* Co2GeSi in P2_1, uniaxial strain ∥ [001]: -1.2%: r2SCAN lowest Γ-point phonon frequency excluding acoustic modes (imaginary reported as negative) 123.1 1/cm
* Nb2MoWFe8 in P3m1: PET-OMat-S (machine-learned potential) lowest Γ-point phonon frequency excluding acoustic modes (imaginary reported as negative) 83.24 1/cm
* CeNi4Cd in F-43m, uniaxially strained by +1.5% along [001], zero transverse strain: PET-OMat-S (machine-learned potential) lowest Γ-point phonon frequency excluding acoustic modes (imaginary reported as negative) 103.8 1/cm
* SnPbSSe in R3m: PBEsol lowest Γ-point phonon frequency excluding acoustic modes (imaginary reported as negative) 41.95 1/cm
* Pb6SSe3Te2 in P3m1: PBEsol lowest Γ-point phonon frequency excluding acoustic modes (imaginary reported as negative) 25.80 1/cm
* WS2 in P6_3/mmc, uniaxial strain ∥ [1-100]: +1.5%: PBE+D3(BJ) lowest Γ-point phonon frequency excluding acoustic modes (imaginary reported as negative) 29.20 1/cm
* CdHfO2Se in P4/mmm: PET-OMat-S (machine-learned potential) lowest Γ-point phonon frequency excluding acoustic modes (imaginary reported as negative) -226.2 1/cm
* Ba3ZnP2O in P4/mmm: PBE lowest Γ-point phonon frequency excluding acoustic modes (imaginary reported as negative) -118.7 1/cm
* YIn2N3 in C2/c: PET-OMat-S (machine-learned potential) lowest Γ-point phonon frequency excluding acoustic modes (imaginary reported as negative) 109.0 1/cm
* omeiite (OsAs2) in Pnnm: PBEsol lowest Γ-point phonon frequency excluding acoustic modes (imaginary reported as negative) 129.5 1/cm
* Al4P2AsSb in Pmm2: SevenNet-l3i5 (machine-learned potential) lowest Γ-point phonon frequency excluding acoustic modes (imaginary reported as negative) 73.63 1/cm
* WTe2, 2D sheet: PBE lowest Γ-point phonon frequency excluding acoustic modes (imaginary reported as negative) 114.1 1/cm
* cubic As2O3: CHGNet 0.3.0+D3(BJ) (machine-learned potential) lowest Γ-point phonon frequency excluding acoustic modes (imaginary reported as negative) -51.41 1/cm
* h-MgO in P63/mmc: PBE+D3(BJ) lowest Γ-point phonon frequency excluding acoustic modes (imaginary reported as negative) 285.8 1/cm, average high-frequency dielectric constant 2.997, static refractive index n(0) averaged over directions 1.731, refractive index difference n_e − n_o 0.009 [expt.: MgO (Fm-3m): electronic permittivity 2.95 (table mostly at 300 K), refractive index 1.74 (mean index)]
* Ce3ZrO8 in C2/m, P = 10 GPa: PBEsol lowest Γ-point phonon frequency excluding acoustic modes (imaginary reported as negative) 98.99 1/cm
* PbSe, 2D sheet: MACE-MPA-0 (machine-learned potential) lowest Γ-point phonon frequency excluding acoustic modes (imaginary reported as negative) 32.39 1/cm
* Ge2Si in I-4m2, biaxial ε_∥ = -1%, (001) plane: r2SCAN lowest Γ-point phonon frequency excluding acoustic modes (imaginary reported as negative) 87.60 1/cm
* HfO2 in P4_2/nmc: r2SCAN (remark: doubtful: two programs disagree under PBEsol) lowest Γ-point phonon frequency excluding acoustic modes (imaginary reported as negative) 59.73 1/cm
* LaBi2RuO6 in R3: PET-OMat-S (machine-learned potential) lowest Γ-point phonon frequency excluding acoustic modes (imaginary reported as negative) 68.05 1/cm
* TiSi in Cmmm, +2.4% biaxial strain in (100), no Poisson relaxation: PBE lowest Γ-point phonon frequency excluding acoustic modes (imaginary reported as negative) 80.61 1/cm
* GeSi9 in I-4m2: GFN1-xTB (tight binding) lowest Γ-point phonon frequency excluding acoustic modes (imaginary reported as negative) 81.98 1/cm
* NiCuAl2 in P4/mmm, -1% biaxial strain in the (100) plane: PBEsol lowest Γ-point phonon frequency excluding acoustic modes (imaginary reported as negative) 153.7 1/cm
* TiWAl2 in I4/mmm: EAM (force field) lowest Γ-point phonon frequency excluding acoustic modes (imaginary reported as negative) 118.2 1/cm
* defect chalcopyrite HgGa2S4, biaxial ε_∥ = +1%, (001) plane: PBEsol lowest Γ-point phonon frequency excluding acoustic modes (imaginary reported as negative) 57.52 1/cm, average high-frequency dielectric constant 6.892, static refractive index n(0) averaged over directions 2.625 [expt.: unstrained HgGa2S4 (I-4): refractive index 2.6592 (at 549.5 nm, in the basal plane, 298 K)]